Within r2SCAN with HSE06 band edges, a Ta<sub>Al</sub> center in α-Al<sub>2</sub>O<sub>3</sub> (R-3c) (remark: spin-orbit coupling matters here, and is left out; less sure for a partly filled d or f shell; a charge may not be stable; the host's gap may be too narrow) is found to have a trap level E<sub>t</sub> − E<sub>v</sub> (−2/−1) of 7.86 eV and a trap depth E<sub>c</sub> − E<sub>t</sub> (−2/−1) of 0.25 eV. Within ωB97M-V without VV10//ωB97X-D3(BJ), gaseous GeH2 (name: germylene) is found to have a dipole moment of 0.32 D. The reaction O-H* + MoO2Cl2 → O-MoO2Cl* + HCl at a full inhibitor layer of butanethiol (bound by BuSH + OH* → C4H9S* + H2O; 2.7 per nm²) on amorphous TiO<sub>2</sub> with 4.1 OH/nm² (in-plane cell area 1.46 nm²) was studied in rev-vdW-DF2//r2SCAN+rVV10 (remark: not checked against measurements; one patch of a glass that a learned potential made), where its ΔE, separated reactants → adsorbed products equals -0.46 eV. AlMe2Cl adsorbed on α-quartz SiO2(0001) with 9.7 F per nm² (coverage 0.70 per nm², intact) was studied in HSE06-D3//r2SCAN+rVV10 (remark: not checked against measurements; counts from the monomer, though the vapour can be largely dimers; at best metastable, as a reacted form is lower in r2SCAN+rVV10), where its adsorption energy, defined as E(adsorbate/surface) − E(surface) − E(free adsorbate) equals -0.55 eV. the gas-phase dissociation MoCpCl(CO)2⁻ → MoCl(CO)2 + Cp⁻ was studied in ωB97M-V//ωB97X-D3(BJ) (remark: not checked against measurements; a ground state's spin is unsure), where its dissociation energy (T = 0 K) equals 4.31 eV. Within r2SCAN ΔSCF, a F<sub>i</sub>-N<sub>Si</sub> pair in Si-I (charge 0, atom: F with 1 Si at 1.62 Å, part of the defect) (remark: such values missed their lab check, which had only other elements; one k-point can split like atoms by about 0.3 eV) is found to have a F 1s BE shift referenced to the F_i defect with charge +1 of -2.42 eV, a F 1s initial-state CLS vs. F_i (q = +1) of -2.53 eV and a final-state contribution to the F 1s core-level shift relative to interstitial F in charge state +1 of 0.11 eV. a single Ru atom on free-standing graphene with a single C vacancy (biaxial tension, 6%) (initial adsorption site, periodic layer of 71 atoms per supercell) was studied in r2SCAN+rVV10, where its Φ (atom side) equals 4.44 eV. an overlayer of hydrogen adatoms on the ZrSi<sub>2</sub>(021) slab terminated by Si (bulk axes c < a < b) (slab cell with a surface area of 0.92 nm²) was studied in rev-vdW-DF2, where its electron work function at a surface coverage of 1.1 nm⁻² equals 4.86 eV, its average Bader charge per adsorbate at a coverage of 1.1 nm⁻² equals -0.64 e, its electron work function at a surface coverage of 4.4 nm⁻² equals 4.59 eV, its average Bader charge per adsorbate at a coverage of 4.4 nm⁻² equals -0.64 e, its electron work function at a surface coverage of 6.6 nm⁻² equals 4.56 eV and its average Bader charge per adsorbate at a coverage of 6.6 nm⁻² equals -0.63 e. H<sub>3</sub>PO<sub>4</sub> attack on an Y(OH)F(H<sub>2</sub>O)-OY(OH)<sub>2</sub>(H<sub>2</sub>O) cluster representing Y<sub>2</sub>O<sub>3</sub> with Y–O bond rupture in aqueous medium (3 extra explicit H2O, [etchant] = 1 M, incoming ligand coordinates to the metal first) was studied in ωB97M-V/C-PCM//B3LYP-D4 (remark: this method missed its lab check; in ωB97M-V/SMD it lies below a neighboring minimum, so is no barrier from that side; includes the metal's uptake of water; the metal may hold too few waters; forms with a further bridge, which can be much lower, were left out), where its free energy of the third activated complex (H transfer) relative to the sum of the individual reactant free energies at 25 °C equals -181.8 kJ mol⁻¹. Within r2SCAN+rVV10//rev-vdW-DF2, PH<sub>3</sub> on Co(0001) (remark: the same calculation in rev-vdW-DF2 missed its lab check; some starts fell apart, so it may be short-lived) is found to have an energy of adsorption (negative = exothermic) of -1.43 eV. the reaction CO* → C* + O* on Al/Ni-terminated NiAl(110) precovered with 8.5 CO per nm² (slab cell with a surface area of 0.94 nm²) was studied in RPBE//rev-vdW-DF2 (remark: the barrier may be too high, as the path starts above the reactants' lowest state; the saddle has no imaginary mode on a rigid slab; the surface itself rearranges; the saddle is mainly another motion than the bond's breaking; the reactant is unbound in this method, so this means little), where its intrinsic activation energy of the surface step, from the adsorbed reactant equals 2.08 eV. the gas-phase dissociative ionization e⁻ + CrOBr → CrBr + O⁺ + 2 e⁻ was studied in B2GP-PLYP-D3(BJ)//ωB97X-D3(BJ) (remark: not checked against measurements; spin-contaminated), where its thermochemical threshold at 0 K equals 18.10 eV.